Computed values

β-trisilicon tetranitride (0001) (5.9 Å thick film) was studied in GGA-PBE, where its VBM depth below vacuum equals 6.14 eV.